Calculated properties

MgCd3O4 (space group Cmmm) by DFT (r2SCAN) → net magnetic moment 0.00 μB/atom
Ba6La3Cu6Ta3O25 (space group Pmmm), neutral O vacancy defect, O-rich regime by DFT (r2SCAN) → formation energy 0.50 eV
KNa11BiNb3O16 (space group Cm) by r2SCANh → theoretical band gap 3.69 eV
Be4B6O13 (space group P3) by hybrid DFT (HSE06) → volume 8.1 Å³/atom
SrCaBe2O4 (space group Pc), (100) surface by r2SCAN+rVV10 → surface energy 0.94 J/m2
Tl2ScSbSe4 (space group R-3m) by hybrid DFT (HSE06) → theoretical band gap 0.37 eV
CdZnMn2Te4 (space group P-42m) by r2SCAN+rVV10 → bulk modulus 44 GPa
Zr2NiCuInSn (space group R3m) by DFT-LDA → bulk modulus 132 GPa
Ir2B (space group Pnnm) by DFT (r2SCAN) → density 17.68 g/cm³, energy above competing phases 132 meV/atom, cohesive energy 6.88 eV/atom, states at Fermi level 0.43 per eV per atom
LiZr2Sn3TaO13 (space group P21) by hybrid DFT (HSE06) → theoretical least direct gap 5.34 eV, theoretical band gap with spin-orbit coupling 5.34 eV, density 6.58 g/cm³, energy above competing phases 65 meV/atom
TmCu3I3Cl3 (space group P-31m), (11-21) surface by DFT (r2SCAN) → surface energy 0.19 J/m2
MgMo6O12 (space group R-3) by DFT (r2SCAN) → density 5.83 g/cm³, energy above competing phases 121 meV/atom, cohesive energy 5.69 eV/atom
Ta2As (space group P4/nmm) by DFT (r2SCAN) → volume 17.8 Å³/atom
ScZrPt6 (space group P63/mmc) by DFT (r2SCAN) → density 16.90 g/cm³, energy above competing phases 33 meV/atom, cohesive energy 6.56 eV/atom, states at Fermi level 0.61 per eV per atom
Sc2CoGe6 (space group C2/m) by DFT (r2SCAN) → net magnetic moment 0.00 μB/atom
UOCl4 (space group I4/m) by DFT (r2SCAN) → formation energy -2.08 eV/atom
Cu2MoTe4 (space group I-43m) by DFT (r2SCAN) → bulk modulus 16 GPa
La5YO8(NO3)2 (space group P-1) by DFT (r2SCAN) → net magnetic moment 0.00 μB/atom
Sc2CrO6 (space group I-42m) by DFT (r2SCAN) → formation energy -2.88 eV/atom
GdZr6TaO16 (space group P1) by DFT (r2SCAN) → density 6.69 g/cm³, energy above competing phases 41 meV/atom, cohesive energy 7.46 eV/atom
Ta5H4S2 (space group I4/mmm), (001) surface by DFT (r2SCAN) → work function 3.80 eV
NaInTe2 (space group R-3m), (10-11) surface by r2SCAN+rVV10 → surface energy 0.38 J/m2
Cm3TaO7 (space group Pnma) by hybrid DFT (HSE06) → theoretical band gap 4.23 eV
TlCaAl3Si5O16 (space group P-1) by r2SCAN+rVV10 → formation energy -3.06 eV/atom